r2SCAN run on hexagonal Nd₃BeCrS₇ [P6₃] finished: average Bader volume per Nd atom = 18.9 Å3, average Bader volume per Be atom = 2.0 Å3, average Bader volume per Cr atom = 9.5 Å3, average Bader volume per S atom = 27.0 Å3
r2SCAN run on monoclinic Pd₄PtBi₂ [C2/m] finished: formation energy from the elements = -0.2 eV atom⁻¹
r2SCAN run on CsCl-type RhIn [Pm-3m] finished: mean Bader charge on rhodium atoms = -0.69 e, mean Bader charge on indium atoms = 0.69 e
r2SCAN run on B2 YbAg finished: unscreened plasma energy of the conduction electrons = 5.39 eV, lowest plasmon excitation energy = 11.53 eV, Q_LSP (−ε′/ε″) at 633 nm = 0.58, fraction of incident sunlight absorbed by an opaque specimen = 31 %, daylight transmittance of a 10 nm film = 39 %, average interband contribution to Im(ε) in the 800–2500 nm range = 36
r2SCAN run on orthorhombic KCaNb₂O₆F [Imma] finished: valence-band separation Ev1 − Ev2 = 0.00 eV
r2SCAN run on tetragonal Sm₂Ru₅Ga₉ [I4/mmm] finished: Re εr at 633 nm wavelength = 5.8, imaginary part of the dielectric constant at a wavelength of 633 nm = 19
r2SCAN shifted to the HSE06 gap run on hexagonal FrTbO₂ [P6₃/mmc] finished: ordinary refractive index at 589 nm = 2.04, index of refraction for c-polarized light (589 nm) = 1.97
r2SCAN run on Nb2MoRu5B2 [P4/mbm] finished: imaginary part of the dielectric constant due to interband transitions at 3 eV = 36, imaginary part of the dielectric constant due to interband transitions at 5 eV = 14
r2SCAN+rVV10 shifted to the HSE06 gap run on hexagonal VMoSe₄ [P-6m2] finished: long-wavelength index of refraction = 3.84, high-frequency dielectric constant ε∞ = 14.7, index of refraction n for 589 nm light = 4.02, zero-frequency electronic birefringence Δn(0) = 0.852, birefringence value (Δn) at λ = 589 nm = 0.802, threshold energy for direct absorption of 1 per micrometer = 0.79 eV
r2SCAN run on Ca2Pd3PtAs4 [P-4m2] finished: Re εr at 633 nm wavelength = -7.8, imaginary part of the dielectric constant at a wavelength of 633 nm = 9.6
r2SCAN+rVV10 run on monoclinic SnIrS₃ [P2₁/m], 119Sn nuclear gamma resonance (NGR) spectrum finished: δ(Sn) relative to CaSnO₃ or SnO₂ = 2.64 mm/s, quadrupole splitting (QS) at the Sn site = 0.38 mm/s, electric field gradient Vzz at Sn = -4.43 ×10²¹ V/m², (Vxx − Vyy)/Vzz at the Sn site = 0.40
r2SCAN run on Sr6Mg5In [Cmmm] finished: wavelength of the dip in reflectivity = 700 nm, minimum reflectance of the dip = 55 %
r2SCAN+rVV10 run on monoclinic CdSn₅Br₁₂ [C2/m] finished: shortest Cd–Br distance = 2.80 Å, shortest Sn–Br distance = 2.97 Å
r2SCAN run on BaCa2Pd9 [R-3m] finished: mean Bader charge on barium atoms = 1.27 e, mean Bader charge on calcium atoms = 1.40 e, mean Bader charge on palladium atoms = -0.45 e
HSE06 run on monoclinic PuB₄O₈ [C2/c] finished: calculated band gap = 3.0 eV
r2SCAN+rVV10 run on orthorhombic Y₂HfS₅ [Cmcm] finished: spin-orbit-corrected cohesive energy E_coh = 5.87 eV atom⁻¹
r2SCAN+rVV10 run on Ba3P2S8 [R-3m] finished: effective mass of electrons = 0.44 m_0
r2SCAN+U+rVV10 run on monoclinic Mn(H₂SO₄)₂(HSO₄)₂ [P2₁/c] finished: stiffness coefficient c46 = -4.3 GPa
r2SCAN+rVV10 run on rhombohedral LiPaSb₂S₆ [R3] finished: calculated Eg^dir (with SOC) = 1.44 eV
r2SCAN shifted to the HSE06 gap run on hexagonal Ca₆AlN₅ [P6₃/mcm] finished: ordinary refractive index at 589 nm = 2.51, index of refraction for c-polarized light (589 nm) = 2.34
r2SCAN run on tetragonal Ba₂Au₃Sn₄Bi [P-4m2] finished: imaginary part of the dielectric constant due to interband transitions at 3 eV = 12, imaginary part of the dielectric constant due to interband transitions at 5 eV = 5.9
r2SCAN+U run on trigonal RbLiUCl₆ [P-31c] finished: U-projected spin moment magnitude from a calculation with spin-orbit coupling = 1.77 μB, total spin moment (SOC included) = 1.90 μB per formula unit
r2SCAN run on tetragonal CaRhPdGa₂ [I-4m2] finished: Rh 4d orbital occupancy per atom = 8.5, centre of gravity of the occupied Rh 4d states with respect to the Fermi energy = -2.40 eV, Pd 4d orbital occupancy per atom = 9.3, centre of gravity of the occupied Pd 4d states with respect to the Fermi energy = -3.56 eV, Ga 4s orbital occupancy per atom = 1.3, centre of gravity of the occupied Ga 4s states with respect to the Fermi energy = -6.75 eV
r2SCAN run on ScCu2P2 [P-3m1] finished: volume per atom = 15 Å³/atom